clean Mo(110) surface, reaction MoO2Br2 → MoO2Br* + Br* at a full inhibitor layer of (dimethylamino)trimethylsilane (bound by SiMe3(NMe2) → SiC5H14N* + ½ H2; 2.0 per nm²), less one molecule per cell,, A = 1.54 nm² per cell
functional: optB88-vdW//r²SCAN+rVV10
remark: not checked against measurements; other bonds change too
reaction energy with the products still adsorbed, referenced to the separated reactants: -5.39 eV